Computed values

| compound | theory | remark | adsorption energy referenced to the isolated gas-phase atom (negative if bound) [eV] |
|---|---|---|---|
| a single W adatom on Cu(111) with Si in a quarter of its top layer | RPBE | the same calculation in r2SCAN+rVV10 missed its lab check on metal adatoms; functionals disagree on its spin; the added element's arrangement is assumed | -3.315 |
| single Sb adatom on the Pt(100) surface | DFT (PBEsol) | not checked against measurements | -6.150 |
| isolated W adatom on Ru(0001) whose top layer contains Pd at a fraction of 1/4 | RPBE | the same calculation in r2SCAN+rVV10 missed its lab check on metal adatoms; the added element's arrangement is assumed | -6.417 |
| isolated Ta adatom on Rh(111) under 1.5% biaxial compressive strain | DFT (PBEsol) | the same calculation in r2SCAN+rVV10 missed its lab check on metal adatoms | -8.545 |
| single Ni adatom on the Al(100) surface | DFT (PBEsol) | the same calculation in r2SCAN+rVV10 missed its lab check on metal adatoms; the adatom is metastable, as it's lower once it enters or rearranges the surface | -6.091 |
| single S adatom on the Au(111) surface | r2SCAN+rVV10 | not checked against measurements | -3.891 |
| a single Au adatom on Mo(110) under 1.5% of biaxial compression | DFT (PBEsol) | the same calculation in r2SCAN+rVV10 missed its lab check on metal adatoms | -4.062 |
| single Zn adatom on the Nb(110) surface | RPBE | the same calculation in r2SCAN+rVV10 missed its lab check on metal adatoms | -0.987 |
| one Pd atom adsorbed on the (111) face of TiN terminated by NH in place of every atom of the next N plane | r2SCAN+rVV10 | this method missed its lab check on metal adatoms; an idealized termination | -1.499 |
| Au_1 on clean InP(110) | DFT (PBEsol) | the same calculation in r2SCAN+rVV10 missed its lab check on metal adatoms; the program warned about an electronic state | -2.597 |
| single Ti adatom on one-layer WSe2 | DFT (PBEsol) | the same calculation in r2SCAN+rVV10 missed its lab check on metal adatoms; a closer site of lower spin may have been missed | -2.099 |
| isolated Sb adatom on F-covered Si(111) (F bound 1:1 to the top-layer Si atoms) | rev-vdW-DF2 | not checked against measurements; the adatom is metastable, as it's lower once it enters or rearranges the surface; an idealized termination | -0.155 |
| Na single adatom on anatase TiO2 (101), no adsorbates | HSE06+D3(BJ)//r2SCAN+rVV10 | the same calculation in r2SCAN+rVV10 missed its lab check on metal adatoms; the program warned about an electronic state | -2.462 |
| single B adatom on the Os(0001) surface | r2SCAN+rVV10 | not checked against measurements | -6.661 |
| lone W adatom on a double pseudomorphic Cu layer supported on W(110) | DFT (PBEsol) | the same calculation in r2SCAN+rVV10 missed its lab check on metal adatoms; the adatom is metastable, as it's lower once it enters or rearranges the surface; the adatom is partly embedded, or the surface buckles under it; functionals disagree on its spin; the added element's arrangement is assumed | -6.083 |
| a single Ga adatom on monolayer 1T-PtSe2 | HSE06+D3(BJ)//r2SCAN+rVV10 | the same calculation in r2SCAN+rVV10 missed its lab check on metal adatoms; D3's coefficients switch near this geometry; may depend on the cell and k-mesh | -1.791 |